First-principles data

According to transition-state theory on optB88-vdW//r2SCAN+rVV10 (no better than guessing on published processes), the initial uptake of MoOF4 after the inhibitor bis(dimethylamino)dimethylsilane (100 Pa; a full layer wherever it stays) on bare W(110) versus amorphous Si3N4 with 4.3 NH2 and 4.3 NH per nm² (precursor at 10 Pa) (remark: r2SCAN+rVV10 missed its lab check on sticking probabilities; first steps on ideal surfaces, not a film's selectivity; one patch of a glass that a learned potential made; the slab has a lower form; this approach missed its lab check on selectivity; uptake on W(110) is rough) has a log10 of the relative uptake rate on W(110) versus Si3N4 at 250 °C of 0.0, a log10 of the relative uptake rate on W(110) versus Si3N4 at 400 °C of 0.0 and a log10 of the relative uptake rate on W(110) versus Si3N4 at 550 °C of 0.0.